First-principles data

We ran r2SCAN on the Mn$_3$Ir–Al$_2$O$_3$ interface (remark: a learned potential made the glass) and found that its electrode work function (WF) after interface cleavage is 4.509 eV and its work of separation W$_{sep}$ without relaxation is 2.108 J m-2.

We ran r²SCAN+rVV10 with HSE06 band edges on the Ag$_2$SO$_4$(011)/ZnCr$_2$O$_4$(110) heterojunction and found that its valence-band offset (Ag$_2$SO$_4$ minus ZnCr$_2$O$_4$) is -0.73 eV and its conduction-band offset (Ag$_2$SO$_4$ minus ZnCr$_2$O$_4$) is -1.82 eV.

We ran r²SCAN+rVV10 on SiTe$_2$(10$\bar{1}$0) on top of ZnTe(110) and found that its shortest interatomic distance across the interface is 2.66 Å and its interface dipole is -0.18 eV.

When a film of Ti(0001) on Sr-terminated SrSnO$_3$(010) (orthorhombic perovskite structure) is calculated with r²SCAN+rVV10 (remark: this method failed its lab check), the W$_{sep}$ is 1.62 J m-2, the adhesion work (no more than twice the surface energy of the metal) is 1.62 J m-2 and the wetting angle θ is 109 °.

We ran r2SCAN on AgHf on amorphous HfO2 (remark: a learned potential made the glass; this method failed a lab check: effective work function on HfO₂) and found that its metal gate effective work function is 3.580 eV.

When Fm-3m PbSe(110) on Pnma YScO3(100) is calculated with r²SCAN+rVV10, the W$_{sep}$ is 0.73 J m-2, the shortest interatomic distance across the interface is 2.33 Å and the interface dipole is 0.30 eV.

When amorphous La0.7Ta0.3O1.8 on 4H-SiC is calculated with r²SCAN with hybrid band edges (remark: a learned potential made the glass; this method failed a lab check: barrier for electrons), the electron tunneling barrier is 0.429 eV.

When the ZnTe(100)/AlSb(100) heterojunction, lattice match 2 is calculated with HSE06 (remark: this method missed its lab check), the conduction-band offset (ZnTe minus AlSb) is 0.44 eV.

When hexagonal La(0001) on top of Ca$_3$SiO(110) is calculated with r²SCAN+rVV10 (remark: this method failed a lab check: work of separation), the W$_{sep}$ is 1.25 J m-2.

When Cd(0001) on LiYF4(101) (scheelite structure) is calculated with r²SCAN+rVV10 with HSE06 band edges, the Φ$_{Bn}$ is 3.71 eV.

When the β-Ga1.25Al0.75O3/β-Ga2O3 heterojunction, (010) orientation, at the in-plane lattice constant of β-Ga1.25Al0.75O3 is calculated with a dielectric-dependent hybrid+SOC, the conduction-band offset (β-Ga2O3 minus β-Ga1.25Al0.75O3) is -0.800 eV, the calculated energy gap of β-Ga1.25Al0.75O3 is 5.973 eV and the calculated energy gap of β-Ga$_2$O$_3$ is 5.204 eV.

We ran r²SCAN+rVV10 on a film of Cu(111) on B-terminated ZrB$_2$(0001) (aluminium diboride structure) and found that its W$_{sep}$ is 4.13 J m-2, its adhesion work (no more than twice the surface energy of the metal) is 3.71 J m-2, its wetting angle θ is 0 ° and its interfacial separation is 1.84 Å.

We ran r²SCAN+rVV10 on hexagonal NbN(10$\bar{1}$0) on top of SnO$_2$(110) (remark: this method failed a lab check: work of separation) and found that its W$_{sep}$ is 1.38 J m-2.

When ZrGe$_2$ on top of GaAs(110) is calculated with r²SCAN with HSE06 band edges (remark: this method failed a lab check: a barrier's change between two contacts on one III–V crystal; this method failed a lab check: a barrier's change between two nitrides or other such compounds on Si or Ge), the Φ$_{Bn}$ is 0.30 eV and the Φ$_{Bp}$ is 0.93 eV.

We ran r²SCAN+rVV10 on TiSi$_2$(021) [Cmcm] on top of cubic HfO$_2$(110) (remark: this method failed a lab check: work of separation) and found that its W$_{sep}$ is 1.23 J m-2.

When TiN(100) on top of Sb$_2$Te$_3$(0001) is calculated with r²SCAN+rVV10 (remark: this method failed a lab check: work of separation), the W$_{sep}$ is 0.61 J m-2.

We ran r2SCAN on ScRh$_3$ on top of AlN(0001) and found that its interfacial energy is 1.18 J m-2.

When hexagonal MoTe$_2$(0001) on top of La$_2$SiO$_5$(10$\bar{1}$) is calculated with r²SCAN+rVV10, the W$_{sep}$ is 0.37 J m-2, the shortest interatomic distance across the interface is 3.03 Å and the interface dipole is -0.04 eV.

When I41/amd ScVO4(101) on I41/a BaAu2O4(112) is calculated with r²SCAN+rVV10, the shortest interatomic distance across the interface is 1.95 Å.

We ran r2SCAN on TiRu on top of α-Ga$_2$O$_3$(11$\bar{2}$0) and found that its interfacial energy is -2.45 J m-2.

When RbSmS$_2$(0001) on top of ZrGeTe$_4$(010) is calculated with r²SCAN+rVV10, the W$_{sep}$ is 0.22 J m-2, the shortest interatomic distance across the interface is 3.63 Å and the interface dipole is -2.12 eV.

When RuB$_2$(001) on an In$_2$Si$_2$O$_7$(110) substrate is calculated with r²SCAN+rVV10 with HSE06 band edges (remark: this method failed a lab check: a barrier's change between two metals on one substrate), the Φ$_{Bn}$ is 1.18 eV and the Φ$_{Bp}$ is 3.60 eV.

When Cmcm CaTi2O4(001) on C2/m Y2Si2O7(010) is calculated with r²SCAN+rVV10 (remark: this method failed a lab check: work of separation), the W$_{sep}$ is 1.84 J m-2.

We ran HSE06 on TiSi(111)/Si(001) interface with N substituted for Si (1.12 × 10¹⁴ atoms per square centimeter) (remark: another sort of site lies lower; an idealized interface; the same calculation in r2SCAN failed its lab check) and found that its barrier height for electrons (Φ$_B$,n) is 0.59 eV and its Schottky barrier height to p-type material, φ$_{Bp}$ is 0.56 eV.